When Si0.5Ge0.5 (alloy, amorphous) is measured, the optical gap is 1.45 eV (film, hydrogenated a-Si,Ge:H, about 50 at.% Ge, glow discharge, Tauc plot). HSE06@PBE predicts that wurtzite SiGe has a computed band gap of 1.0 eV.